Relaxed structures from a DFT study of the gas-phase insertion SnCl2 + SiHCl → Sn(SiHCl2)Cl

They can include metastable forms and fragments. Learned potentials proposed many of the starting structures.

The reactants' complex (3 Cl, 1 H, 1 Si and 1 Sn atoms, singlet), relaxed in ωB97X-D3(BJ):
6
pbc="F F F"
Sn 0.978 0.388 -1.068
Cl -0.603 1.529 0.607
Cl -0.592 0.496 -2.829
Si -0.776 -0.652 1.273
H -0.133 -1.055 -0.194
Cl 1.126 -0.706 2.211
